Calculated properties

Ag2ZnSnS4 in I-42m, +1% biaxial strain in the (110) plane, other dimensions held
functional: PET-OMAD-S (machine-learned potential)
remark: without LO-TO splitting
top optical phonon: 320 cm-1

ordered MgS0.5Te0.5 in P3m1, [0001] axis strained uniaxially by -1%
functional: PBEsol
remark: without LO-TO splitting
top optical phonon: 363 cm-1

PSeCl in P3m1, at the lattice parameters of AsSeCl
functional: r2SCAN+D3(BJ)
remark: without LO-TO splitting
top optical phonon: 362 cm-1

ZrTeS4 in P2/m, +5.4% shear strain between [100] and [010]
functional: r2SCAN+D3(BJ)
remark: without LO-TO splitting
top optical phonon: 319 cm-1